Relaxed structures from a DFT study of interstitial O near the interface of amorphous HfO2 on amorphous InGaZn4O7

They can include metastable forms and reference structures, such as a clean host or a free molecule. Learned potentials proposed many of the starting structures, and made any amorphous part.

A periodic cell (Ga11Hf40In11O158Zn44, charge -2), relaxed in HSE06:
264
Lattice="11 0 0 0 11 0 0 0 26.5684" pbc="T T T"
O 4.392 8.613 0.055
O 10.929 7.132 0.532
O 2.954 6.444 0.61
In 1.525 2.506 0.908
O 6.742 8.99 0.92
O 9.68 9.52 0.894
Zn 7.306 7.107 1.124
Zn 0.131 10.806 1.081
O 6.129 5.55 1.279
O 1.277 4.49 1.372
Zn 2.875 8.367 1.368
O 1.876 9.977 1.385
Zn 5.634 1.877 1.617
In 7.939 10.547 1.602
O 5.109 10.992 1.553
O 10.776 1.603 1.971
Zn 4.336 5.829 2.006
O 7.673 1.492 2.25
Zn 10.123 7.944 2.211
Zn 3.267 10.997 2.357
Zn 5.552 9.135 2.533
O 2.592 1.826 2.557
O 5.043 3.466 2.574
O 8.782 4.125 2.63
Ga 9.196 2.368 2.75
Zn 6.783 4.343 2.699
O 8.395 7.234 2.754
O 4.221 7.799 2.759
Zn 1.387 5.263 3.108
O 0.057 6.584 3.612
O 7.073 9.924 3.577
Zn 0.844 1.862 3.683
O 3.327 5.502 3.693
O 10.247 9.205 3.936
In 3.564 3.193 4.022
In 8.979 5.711 4.086
O 1.36 3.655 4.187
O 3.981 10.477 4.153
Zn 5.82 0.131 4.46
O 9.801 1.861 4.475
Ga 3.652 7.192 4.48
O 7.054 4.864 4.576
Zn 8.27 8.772 4.597
O 2.192 8.408 4.664
Ga 0.406 7.983 4.77
O 5.312 1.965 4.862
Zn 10.223 10.966 4.859
O 1.231 0.367 5.007
Zn 6.499 3.298 5.47
Ga 2.771 10.079 5.452
O 5.105 7.415 5.556
O 8.199 7.175 5.684
Zn 0.914 4.659 5.824
O 9.919 4.946 5.831
Zn 6.453 6.102 6.021
O 3.029 2.817 6.087
Zn 9.567 3.007 6.108
O 8.894 10.326 6.135
Ga 1.472 1.556 6.502
O 2.249 5.898 6.47
O 0.021 7.884 6.547
O 5.991 10.781 6.466
Zn 4.559 1.505 6.622
O 7.784 2.369 6.807
O 5.423 4.452 6.839
Zn 5.365 8.903 6.779
Ga 7.672 0.442 6.932
O 0.402 3.006 6.93
O 2.912 0.443 6.992
O 3.342 9.048 7.036
Zn 3.483 4.54 7.084
In 9.435 6.561 7.295
Zn 10.372 9.573 7.404
O 0.158 0.416 7.528
Zn 2.087 7.478 7.629
O 7.658 5.472 8.052
In 6.585 3.624 8.401
O 6.329 8.277 8.421
O 5.152 2.011 8.466
Ga 2.688 10.273 8.453
Zn 0.626 3.913 8.674
O 10.661 5.592 8.744
O 1.267 9.121 8.735
O 7.702 0.237 8.754
O 9.377 8.401 8.758
O 2.605 4.061 8.935
Ga 0.28 0.931 9.27
Zn 3.354 2.333 9.316
O 3.26 7.11 9.253
Zn 5.763 0.475 9.47
O 2.118 0.791 9.624
In 6.744 6.425 9.626
Zn 4.657 8.337 9.561
O 4.203 10.232 9.638
O 10.736 2.576 9.791
In 7.709 9.319 9.797
O 5.353 4.87 10.051
In 10.898 8.928 10.283
Zn 8.262 1.324 10.418
O 7.37 3.096 10.402
In 3.311 5.462 10.418
O 10.206 10.914 10.358
Ga 10.268 5.918 10.468
O 8.429 6.116 10.922
O 6.109 7.951 10.925
O 4.085 2.07 11.12
O 6.878 10.98 11.061
O 0.455 7.145 11.151
Zn 5.599 3.338 11.377
O 8.94 8.909 11.505
In 3.405 10.98 11.532
Zn 8.441 4.243 11.624
Zn 10.802 2.597 11.716
O 10.43 4.537 11.709
O 1.69 9.809 11.919
O 2.296 4.6 12.066
Zn 2.104 7.923 12.109
O 3.759 6.83 12.223
Zn 9.499 10.652 12.216
O 9.092 1.604 12.283
Zn 2.746 2.691 12.422
Zn 8.316 7.401 12.544
Ga 5.193 7.931 12.608
O 4.746 9.721 12.619
Zn 6.415 10.769 12.919
O 1.029 1.831 12.976
Zn 0.573 5.464 13.047
O 5.175 4.005 13.184
O 3.732 0.924 13.497
O 6.575 7.04 13.474
O 8.198 4.101 13.562
Zn 3.521 5.176 13.577
Zn 1.108 10.864 13.675
O 6.559 1.609 13.785
O 1.415 7.146 13.766
Ga 8.284 2.272 13.852
O 9.56 6.675 13.899
O 10.245 9.99 13.872
Zn 6.513 5.091 13.986
Zn 10.774 8.132 14.317
O 7.197 9.605 14.299
O 2.973 3.218 14.398
O 10.952 4.283 14.638
Zn 4.111 10.263 14.626
Hf 4.823 2.243 14.672
O 4.545 8.229 14.784
O 2.205 9.742 14.91
Hf 1.155 2.704 14.977
O 9.311 1.532 15.183
Hf 9.299 5.265 15.347
O 3.121 5.768 15.44
Hf 2.593 7.723 15.413
Hf 8.775 10.338 15.373
O 0.993 0.878 15.61
O 7.288 5.897 15.634
Hf 6.539 7.854 15.551
O 4.805 0.712 16.038
O 5.115 3.776 16.044
O 8.498 8.361 16.124
O 8.211 3.767 16.238
O 0.665 7.943 16.158
O 7.571 0.453 16.571
O 10.28 10.001 16.619
O 1.843 3.322 16.804
Hf 1.329 10.287 16.864
O 5.406 6.577 17.027
O 5.905 9.11 17.039
Hf 3.398 4.638 17.111
O 9.836 6.035 17.129
Hf 8.742 2.078 17.229
O 2.913 8.772 17.196
Hf 6.609 4.716 17.378
Hf 10.125 8.043 17.472
Hf 5.868 0.08 17.681
O 10.26 3.514 18.049
O 1.956 0.706 18.086
Hf 4.489 7.938 18.186
O 10.157 1.036 18.302
O 7.248 2.854 18.33
O 2.989 6.227 18.316
Hf 0.915 2.307 18.513
O 4.891 4.27 18.497
O 0.348 9.402 18.648
O 7.692 5.806 18.739
O 8.769 8.669 18.922
O 7.495 0.291 19.035
O 4.723 9.895 18.968
O 5.088 1.493 19.213
O 2.322 3.8 19.2
Hf 9.566 5.105 19.181
O 0.302 6.865 19.316
Hf 9.361 10.611 19.584
O 5.647 7.447 19.835
Hf 4.186 3.228 20.079
Hf 1.848 5.679 20.071
Hf 7.211 1.995 20.34
Hf 7.672 7.704 20.305
O 8.667 3.632 20.36
Hf 1.074 8.778 20.38
O 0.643 1.994 20.515
O 2.758 7.569 20.619
O 2.399 10.312 20.604
Hf 4.355 10.979 20.563
O 10.96 4.675 20.704
O 8.99 1.129 20.852
O 8.988 6.403 20.925
O 5.888 3.425 21.101
O 10.881 10.345 21.059
O 3.334 1.671 21.191
O 3.543 4.967 21.186
O 8.359 9.518 21.282
O 6.155 0.528 21.432
Hf 10.028 2.744 21.56
Hf 4.694 7.4 21.672
Hf 1.584 0.725 21.872
O 4.721 9.456 21.893
O 10.966 7.991 22.053
O 6.714 7.999 22.161
O 1.397 5.939 22.299
Hf 10.216 5.907 22.469
O 7.829 2.554 22.639
O 5.739 5.891 22.596
Hf 6.603 10.051 22.725
O 10.836 1.162 22.946
Hf 9.905 9.876 22.869
O 1.703 3.219 22.96
Hf 6.523 4.081 22.972
O 1.597 9.731 23.044
Hf 2.918 4.649 23.122
O 10.277 3.964 23.16
O 8.262 5.507 23.437
O 3.573 7.316 23.358
Hf 1.538 7.708 23.465
O 8.292 10.913 23.53
O 4.601 3.492 23.632
O 2.356 0.981 23.811
O 8.844 8.291 23.781
Hf 7.114 7.104 24.101
O 5.732 0.622 24.223
Hf 0.526 2.455 24.527
O 10.939 6.746 24.455
O 6.09 8.929 24.494
Hf 7.737 1.498 24.664
O 2.433 5.687 24.803
O 10.761 9.706 24.772
Hf 4.058 1.889 24.873
Zn 9.124 4.142 24.864
O 7.168 3.572 24.951
O 9.53 2.11 25.091
Hf 1.843 10.427 25.059
O 5.601 6.106 25.203
O 2.121 8.389 25.289
Hf 3.909 7.132 25.458
O 2.391 2.908 25.61
O 3.678 0.035 25.749
O 10.966 4.141 25.664
Hf 9.831 8.134 25.672
O 8.164 7.045 25.909
O 0.819 0.903 26.063
Hf 5.564 10.195 26.09
O 7.328 0.324 26.266
Zn 5.915 4.392 26.263
O 5.114 2.587 26.395
Hf 1.065 5.666 26.352

A periodic cell (Ga11Hf40In11O158Zn44, charge +1, net moment 1 μB), relaxed in HSE06:
264
Lattice="11 0 0 0 11 0 0 0 26.5684" pbc="T T T"
O 4.371 8.619 0.147
O 10.937 7.092 0.557
O 2.935 6.492 0.688
In 1.437 2.524 0.848
O 6.752 8.969 0.915
O 9.723 9.467 0.865
Zn 0.154 10.77 1.034
Zn 7.357 7.122 1.135
Zn 6.085 1.695 1.371
O 6.169 5.584 1.354
O 1.288 4.479 1.478
Zn 2.861 8.382 1.487
O 1.875 9.993 1.484
O 5.132 10.986 1.484
In 8.014 10.446 1.596
O 10.865 1.56 1.997
Zn 4.409 6.025 2.006
Zn 3.322 0.106 2.175
Zn 10.183 7.899 2.201
O 7.874 1.369 2.317
O 5.445 3.197 2.379
O 2.617 1.927 2.5
Zn 5.508 9.143 2.514
O 8.902 4.097 2.716
Zn 6.935 4.351 2.693
Ga 9.325 2.34 2.809
O 8.444 7.238 2.792
O 4.215 7.78 2.912
Zn 1.512 5.239 3.185
O 3.459 5.331 3.638
O 7.052 9.914 3.562
Zn 0.994 1.707 3.666
In 3.932 3.128 3.699
O 0.12 6.507 3.682
O 10.263 9.176 3.924
O 4.011 10.597 4.012
In 9.022 5.709 4.147
Zn 5.847 0.195 4.412
O 1.289 3.598 4.449
O 9.967 1.849 4.524
Zn 8.239 8.691 4.473
O 7.053 4.901 4.592
O 2.194 8.35 4.578
Ga 3.597 7.005 4.652
Ga 0.406 7.967 4.783
Zn 10.184 10.929 4.808
O 5.244 2.042 4.99
O 1.294 0.294 5.086
O 2.416 2.991 5.182
Ga 2.754 10.03 5.165
Zn 6.499 3.377 5.561
O 8.249 7.203 5.688
O 5.032 7.381 5.73
O 9.957 4.997 5.911
Zn 0.919 4.853 6.048
Zn 9.617 3.049 6.138
Zn 6.511 6.152 6.1
O 8.934 10.387 6.163
O 2.394 6.109 6.258
O 6.047 10.834 6.406
Ga 1.346 1.526 6.555
O 0.1 7.932 6.582
Zn 4.753 1.353 6.745
O 7.826 2.418 6.777
Zn 5.364 8.983 6.774
O 5.385 4.512 6.901
O 3.295 9.504 6.883
Ga 7.721 0.502 6.963
O 0.446 3.067 6.987
O 2.945 1.158 7.392
In 9.428 6.635 7.362
Zn 10.319 9.618 7.408
Zn 3.709 5.28 7.485
O 0.245 0.384 7.629
Zn 2.028 7.704 7.562
O 7.625 5.561 8.024
O 6.354 8.362 8.382
Ga 2.658 10.515 8.443
O 5.281 2.052 8.505
In 6.594 3.698 8.466
O 10.683 5.619 8.741
O 9.421 8.434 8.749
O 7.717 0.285 8.769
Zn 0.643 3.927 8.776
O 1.438 9.147 8.811
O 2.623 4.176 8.91
O 3.496 6.921 8.856
Zn 3.352 2.38 9.2
Ga 0.262 0.968 9.377
Zn 4.636 8.387 9.479
Zn 5.75 0.549 9.613
In 6.734 6.493 9.643
O 4.185 10.278 9.59
O 2.058 0.82 9.816
O 10.682 2.614 9.827
In 7.729 9.373 9.795
O 5.356 4.926 10.054
In 10.961 8.982 10.306
O 10.147 10.911 10.348
Zn 8.268 1.386 10.428
O 7.377 3.156 10.431
In 3.311 5.537 10.457
Ga 10.282 5.966 10.474
O 8.436 6.157 10.896
O 6.059 8.024 10.878
O 4.082 2.115 11.043
O 6.913 0.005 11.093
O 0.531 7.164 11.074
Zn 5.574 3.368 11.378
In 3.327 0.015 11.515
O 8.947 8.902 11.487
Zn 8.441 4.304 11.645
O 10.435 4.587 11.714
Zn 10.777 2.645 11.771
O 1.598 9.839 11.934
O 2.312 4.624 12.087
O 3.705 6.938 12.069
Zn 2.057 7.987 12.171
Zn 9.442 10.656 12.217
O 9.089 1.622 12.289
Zn 2.755 2.693 12.408
Zn 8.296 7.428 12.55
Ga 5.157 7.976 12.576
O 4.694 9.766 12.592
Zn 6.367 10.799 12.93
O 1.022 1.867 12.995
Zn 0.573 5.461 13.075
O 5.147 4.028 13.184
O 6.533 7.05 13.424
O 3.713 0.974 13.452
O 8.187 4.122 13.572
Zn 3.489 5.13 13.631
Zn 1.043 10.897 13.697
O 6.538 1.63 13.781
Ga 8.262 2.289 13.845
O 1.383 7.144 13.775
O 9.53 6.691 13.897
O 10.198 10.003 13.873
Zn 6.494 5.108 13.975
Zn 10.737 8.148 14.315
O 7.148 9.603 14.285
O 2.959 3.228 14.427
Zn 4.06 10.285 14.594
Hf 4.807 2.25 14.678
O 10.934 4.295 14.652
O 4.498 8.219 14.724
O 2.171 9.757 14.907
Hf 1.139 2.719 14.997
O 9.277 1.542 15.179
Hf 9.274 5.28 15.349
O 3.095 5.781 15.449
Hf 2.56 7.736 15.415
Hf 8.725 10.35 15.36
Hf 6.492 7.858 15.514
O 0.952 0.891 15.625
O 7.256 5.912 15.622
O 4.763 0.699 16.015
O 5.11 3.782 16.049
O 8.448 8.37 16.111
O 0.621 7.975 16.15
O 8.193 3.79 16.254
O 7.527 0.466 16.561
O 10.218 10.025 16.622
O 1.83 3.331 16.837
Hf 1.279 10.282 16.863
O 5.364 6.549 17.026
O 5.851 9.094 17.006
Hf 3.392 4.641 17.112
O 9.802 6.04 17.145
Hf 8.729 2.078 17.205
O 2.876 8.751 17.201
Hf 6.584 4.715 17.373
Hf 10.055 8.053 17.436
Hf 5.83 0.056 17.656
O 1.913 0.689 18.097
O 10.24 3.513 18.065
Hf 4.456 7.915 18.182
O 10.115 1.038 18.321
O 7.226 2.829 18.317
O 2.967 6.201 18.344
Hf 0.894 2.3 18.518
O 4.873 4.238 18.51
O 0.289 9.381 18.636
O 7.67 5.809 18.779
O 8.741 8.627 18.94
O 7.46 0.23 19.021
O 4.716 9.861 18.965
O 5.077 1.465 19.225
Hf 9.544 5.077 19.202
O 2.301 3.758 19.267
O 0.306 6.836 19.382
Hf 9.334 10.582 19.563
O 5.611 7.397 19.837
Hf 4.171 3.201 20.093
Hf 1.849 5.644 20.096
Hf 7.177 1.941 20.274
Hf 7.643 7.619 20.283
Hf 1.036 8.71 20.346
O 8.622 3.587 20.377
O 0.596 1.969 20.529
O 2.375 10.255 20.554
Hf 4.335 10.93 20.559
O 10.921 4.643 20.743
O 2.731 7.542 20.655
O 8.938 1.076 20.864
O 8.951 6.344 20.985
O 5.893 3.358 21.122
O 10.854 10.293 21.054
O 3.302 1.618 21.189
O 3.595 5.002 21.189
O 8.325 9.472 21.305
O 6.138 0.483 21.439
Hf 9.971 2.692 21.578
Hf 4.676 7.336 21.664
Hf 1.537 0.651 21.791
O 4.697 9.399 21.898
O 10.946 7.942 22.066
O 6.692 7.929 22.157
O 1.397 5.9 22.327
Hf 10.239 5.844 22.47
O 7.887 2.511 22.739
O 5.74 5.836 22.671
Hf 6.591 9.985 22.688
Hf 9.86 9.78 22.835
O 10.84 1.144 22.951
Hf 6.531 4.011 22.968
O 1.614 9.691 23.013
O 1.822 3.279 23.082
O 10.339 3.902 23.195
Hf 3.019 4.73 23.16
O 3.548 7.202 23.368
Hf 1.528 7.685 23.446
O 8.25 5.37 23.546
O 4.625 3.447 23.605
O 8.271 10.801 23.599
O 2.338 0.947 23.742
O 8.848 8.168 23.761
Hf 7.096 7.041 24.093
O 5.725 0.59 24.238
Hf 0.566 2.438 24.482
O 10.979 6.673 24.491
O 6.063 8.87 24.501
Hf 7.766 1.449 24.644
Hf 3.984 1.795 24.67
O 10.761 9.616 24.731
Zn 9.162 4.088 24.876
O 2.503 5.622 24.922
O 7.036 3.449 25.031
Hf 1.811 10.389 24.996
O 9.523 2.127 25.121
O 5.581 6.13 25.267
O 2.135 8.379 25.271
Hf 3.885 7.159 25.498
Hf 9.846 8.046 25.645
O 2.51 2.782 25.669
O 3.657 10.992 25.692
O 0.066 4.042 25.753
O 8.168 6.989 25.921
O 0.796 0.857 26.014
Hf 5.546 10.164 26.063
O 5.198 2.646 26.284
Zn 5.947 4.507 26.305
O 7.243 0.421 26.369
Hf 1.099 5.636 26.413

A periodic cell (Ga11Hf40In11O158Zn44, charge -1, net moment 1 μB), relaxed in HSE06:
264
Lattice="11 0 0 0 11 0 0 0 26.5684" pbc="T T T"
O 4.372 8.608 0.143
O 10.931 7.1 0.524
O 2.938 6.469 0.648
In 1.473 2.492 0.887
O 6.748 8.949 0.931
O 9.71 9.474 0.879
Zn 7.317 7.083 1.111
Zn 0.165 10.759 1.082
O 6.143 5.53 1.308
O 1.289 4.473 1.383
Zn 5.889 1.787 1.452
Zn 2.869 8.348 1.481
O 1.878 9.959 1.532
O 5.15 10.97 1.517
In 7.977 10.485 1.572
O 10.854 1.547 2.024
Zn 4.38 5.944 2
Zn 3.324 0.074 2.221
O 7.804 1.42 2.248
Zn 10.156 7.882 2.18
O 2.621 1.892 2.538
Zn 5.509 9.112 2.529
O 5.349 3.262 2.556
O 8.874 4.092 2.689
Zn 6.905 4.359 2.701
Ga 9.29 2.33 2.79
O 8.416 7.196 2.779
O 4.224 7.733 2.899
Zn 1.428 5.242 3.103
O 3.381 5.33 3.637
O 0.077 6.569 3.609
O 7.063 9.909 3.565
Zn 0.974 1.804 3.734
In 3.814 3.127 3.854
O 10.227 9.178 3.936
O 4.027 10.545 4.043
In 9.065 5.662 4.14
O 0.943 3.703 4.186
Zn 5.859 0.176 4.43
Zn 8.223 8.605 4.379
O 9.845 1.815 4.52
O 7.091 4.892 4.609
Ga 3.574 6.972 4.648
O 2.18 8.326 4.567
Ga 0.386 7.968 4.773
Zn 10.174 10.927 4.8
O 5.278 1.994 5.022
O 1.288 0.277 5.087
Ga 2.732 10.002 5.168
O 2.527 2.871 5.46
Zn 6.5 3.36 5.531
O 8.269 7.192 5.682
O 5.03 7.367 5.711
Zn 1.065 4.618 5.923
O 10.011 4.988 5.916
Zn 9.617 3.045 6.103
Zn 6.527 6.149 6.081
O 2.405 6.066 6.251
O 9.004 10.459 6.251
O 6.068 10.801 6.435
Ga 1.467 1.54 6.533
O 0.119 7.934 6.583
Zn 4.769 1.337 6.766
O 7.82 2.43 6.815
Zn 5.351 8.965 6.762
O 5.413 4.508 6.899
O 3.259 9.464 6.89
Ga 7.724 0.513 6.99
O 0.393 2.963 7.017
In 9.478 6.592 7.333
Zn 10.339 9.605 7.416
O 3.003 1.115 7.484
Zn 3.715 5.23 7.465
Zn 2.039 7.652 7.548
O 0.483 0.246 7.696
O 7.663 5.541 8.035
In 6.643 3.67 8.441
O 6.354 8.342 8.377
O 5.318 2.044 8.528
Ga 2.588 10.477 8.454
Zn 0.636 3.909 8.739
O 7.717 0.273 8.796
O 10.703 5.61 8.764
O 3.535 6.87 8.847
O 9.437 8.412 8.757
O 2.624 4.137 8.906
O 1.52 9.012 8.921
Zn 3.368 2.342 9.205
Ga 0.288 0.948 9.392
Zn 4.622 8.373 9.461
Zn 5.735 0.516 9.619
In 6.732 6.474 9.622
O 4.174 10.255 9.595
O 10.681 2.588 9.816
In 7.732 9.351 9.786
O 2.064 0.794 9.895
O 5.37 4.907 10.062
In 10.96 8.944 10.311
Zn 8.252 1.366 10.443
O 7.39 3.143 10.438
In 3.325 5.503 10.443
O 10.163 10.884 10.351
Ga 10.267 5.941 10.483
O 8.424 6.142 10.906
O 6.054 8.001 10.866
O 4.095 2.105 11.056
O 6.903 10.983 11.106
O 0.484 7.137 11.151
Zn 5.584 3.356 11.368
O 8.933 8.889 11.49
In 3.326 10.983 11.521
Zn 8.431 4.289 11.652
O 10.422 4.558 11.72
Zn 10.77 2.623 11.758
O 1.599 9.809 11.969
O 2.304 4.613 12.072
O 3.709 6.907 12.083
Zn 2.06 7.959 12.184
Zn 9.446 10.636 12.216
O 9.086 1.599 12.299
Zn 2.746 2.678 12.387
Zn 8.298 7.412 12.553
Ga 5.165 7.954 12.556
O 4.696 9.737 12.601
Zn 6.363 10.785 12.941
O 1.019 1.85 12.98
Zn 0.563 5.464 13.063
O 5.148 4.019 13.182
O 6.532 7.045 13.431
O 3.717 0.943 13.46
O 8.182 4.109 13.577
Zn 3.482 5.122 13.618
Zn 1.05 10.871 13.696
O 6.538 1.622 13.789
O 1.394 7.127 13.8
Ga 8.265 2.277 13.857
O 9.536 6.679 13.9
O 10.195 9.983 13.877
Zn 6.488 5.099 13.979
Zn 10.747 8.133 14.332
O 7.151 9.6 14.296
O 2.949 3.21 14.398
O 10.929 4.285 14.644
Zn 4.064 10.267 14.607
Hf 4.799 2.242 14.673
O 4.501 8.214 14.755
O 2.177 9.733 14.917
Hf 1.13 2.701 14.977
O 9.29 1.537 15.188
Hf 9.274 5.268 15.351
O 3.099 5.761 15.446
Hf 2.572 7.719 15.441
Hf 8.732 10.338 15.37
Hf 6.495 7.856 15.53
O 0.965 0.869 15.599
O 7.258 5.904 15.618
O 4.766 0.7 16.022
O 5.091 3.77 16.045
O 8.46 8.361 16.115
O 8.188 3.776 16.247
O 0.633 7.962 16.169
O 7.53 0.465 16.556
O 10.234 10.011 16.62
O 1.821 3.315 16.808
Hf 1.291 10.281 16.866
O 5.377 6.571 17.023
O 5.866 9.106 17.018
Hf 3.377 4.627 17.12
O 9.81 6.038 17.137
Hf 8.72 2.075 17.226
O 2.885 8.767 17.216
Hf 6.584 4.715 17.375
Hf 10.075 8.049 17.461
Hf 5.839 0.074 17.668
O 1.925 0.702 18.079
O 10.239 3.514 18.053
Hf 4.468 7.928 18.193
O 10.133 1.039 18.304
O 7.226 2.85 18.33
O 2.97 6.219 18.318
Hf 0.894 2.306 18.513
O 4.872 4.258 18.501
O 0.294 9.405 18.65
O 7.667 5.796 18.745
O 8.73 8.658 18.919
O 7.479 0.277 19.017
O 4.723 9.879 18.969
O 5.074 1.481 19.212
O 2.307 3.791 19.21
Hf 9.536 5.09 19.187
O 0.308 6.872 19.346
Hf 9.347 10.597 19.569
O 5.628 7.428 19.841
Hf 4.171 3.218 20.085
Hf 1.841 5.671 20.078
Hf 7.19 1.971 20.322
Hf 7.651 7.689 20.309
O 8.64 3.615 20.369
Hf 1.049 8.753 20.365
O 0.62 1.988 20.518
O 2.747 7.562 20.623
O 2.38 10.297 20.562
Hf 4.336 10.961 20.557
O 10.935 4.668 20.714
O 8.967 1.105 20.851
O 8.973 6.391 20.924
O 5.879 3.401 21.107
O 10.864 10.328 21.056
O 3.312 1.654 21.181
O 3.556 4.98 21.182
O 8.343 9.497 21.283
O 6.139 0.503 21.431
Hf 10 2.718 21.565
Hf 4.676 7.38 21.674
Hf 1.564 0.694 21.838
O 4.69 9.439 21.898
O 10.943 7.979 22.06
O 6.69 7.983 22.17
O 1.393 5.933 22.304
Hf 10.215 5.879 22.454
O 5.724 5.872 22.633
O 7.829 2.522 22.659
Hf 6.558 10.039 22.738
Hf 9.86 9.849 22.843
O 10.832 1.151 22.939
O 1.731 3.263 22.999
Hf 6.528 4.059 22.968
O 1.629 9.715 23.005
Hf 2.957 4.682 23.135
O 10.279 3.935 23.17
O 8.256 5.484 23.427
O 3.552 7.268 23.36
Hf 1.525 7.705 23.453
O 8.264 10.879 23.548
O 4.611 3.473 23.634
O 2.34 0.984 23.782
O 8.814 8.265 23.786
Hf 7.092 7.068 24.099
O 5.716 0.574 24.222
Hf 0.534 2.449 24.502
O 10.946 6.716 24.458
O 6.026 8.874 24.511
Hf 7.738 1.49 24.656
O 10.77 9.655 24.726
O 2.462 5.666 24.85
Hf 4.044 1.873 24.858
Zn 9.125 4.123 24.869
O 7.172 3.566 24.957
Hf 1.829 10.421 24.998
O 9.528 2.083 25.09
O 5.579 6.105 25.246
O 2.134 8.399 25.273
Hf 3.896 7.158 25.481
O 2.388 2.867 25.624
Hf 9.833 8.093 25.642
O 3.654 0.009 25.742
O 10.968 4.105 25.688
O 8.17 7 25.908
O 0.809 0.857 26.057
Hf 5.543 10.168 26.083
O 7.29 0.333 26.289
Zn 5.897 4.385 26.262
O 5.128 2.566 26.361
Hf 1.072 5.638 26.355
